First-principles data

ωB97M-V//ωB97X-D3(BJ) predicts that dissociative electron capture by PdH to give Pd + H⁻ in the gas phase (remark: not checked against measurements) has a reaction threshold energy from thermochemistry at 0 K of 1.38 eV. B2GP-PLYP-D3(BJ)//ωB97X-D3(BJ) predicts that the gas-phase ion-pair formation e⁻ + GaH(NEtMe) → Ga(NEtMe)⁺ + H⁻ + e⁻ (remark: not checked against measurements) has a reaction threshold energy from thermochemistry at 0 K of 8.08 eV. B2GP-PLYP-D3(BJ)//ωB97X-D3(BJ) predicts that the gas-phase dissociative ionization e⁻ + SbH2(SiMe3) → SbH2⁺ + SiMe3 + 2 e⁻ (remark: not checked against measurements) has a reaction threshold energy from thermochemistry at 0 K of 11.23 eV. PBE0-D3(BJ)//ωB97X-D3(BJ) gives the gas-phase ion-pair formation e⁻ + ZrCp(NH2)2 → Zr(NH2)2⁺ + Cp⁻ + e⁻ (remark: not checked against measurements) a reaction threshold energy from thermochemistry at 0 K of 8.72 eV.